Computed values

## monoclinic HfMo2O8 [C2/c], Ta(Hf), 1/4 substitution
DFT-HSE06 results
remark: doubtful: it includes the strain energy of another functional's geometry
ΔE_sub: 3.10 eV